La2CuSn6 (Amm2), +1% equibiaxial strain in (001); DFT (r2SCAN); cell length a: 4.596 angstrom; cell parameter along the b axis: 4.540 angstrom; c lattice constant: 23.69 angstrom; ρ: 7.080 g/cm3; mean nearest-neighbour (NN) spacing: 2.855 angstrom; minimum first-shell distance around Cu: 2.516 angstrom
MgScPt4Ge2 (Amm2); PET-OMAD-S (machine-learned potential); arithmetic mean of the Voigt and Reuss shear moduli: 52.81 GPa; E_VRH: 142.2 GPa; Poisson's ratio from the Hill-averaged bulk and shear moduli: 0.346; longitudinal sound velocity vl (polycrystalline): 4.194 km/s; polycrystalline shear wave velocity: 2.033 km/s; ΘD (elastic): 269.0 K
HfZr2S5Te (P1), +1% biaxial strain in the (001) plane; r2SCAN+D3(BJ); hole conductivity effective mass (directional harmonic mean): 0.786 m0; E_strained − E_unstrained: 2.223 meV/atom; average in-plane normal stress (+ tensile, − compressive): 1.466 GPa
LaCrCl2F4 (I4/mmm), (001) in-plane biaxial strain of +2%, no out-of-plane cell relaxation; DFT (LDA); magnetic moment per atom: 0.38 μB/atom